Cu(Y) Σ11 (113)/[1-10] symmetric tilt grain boundary, fcc Cu host with Y at the boundary, one segregated atom for every 0.85 nm² of boundary by DFT (PBEsol) (remark: the same calculation in r2SCAN missed its lab check) -> segregation energy at the preferred site with respect to the substitutional position in bulk Cu (negative = exothermic) -0.63 eV
Ge at the coincidence interface of Cu(111) with Si-terminated 3C-SiC(111), one solute atom per 0.72 nm², matched at 13:9 surface cells, rotated by 13.9°, SiC strained by -1.4% and -1.4% by r2SCAN meta-GGA (remark: not checked against measurements; an idealized interface, with no sites tried inside the SiC) -> segregation energy at the preferred site with respect to the substitutional position in bulk Cu (negative = exothermic) -0.45 eV
sodium at the coincidence-lattice interface of copper (111) with the nitrogen-terminated (111) face of TiN, Γ = 1/0.66 atoms/nm², 4:3 interface supercell, twisted by 30°, TiN lattice strained -2.4% and -2.4% by RPBE (remark: not checked against measurements; an idealized interface, with no sites tried inside the TiN; the two sides sheared, so it depends on the coverage) -> segregation energy at the preferred site with respect to the substitutional position in bulk Cu (negative = exothermic) -1.30 eV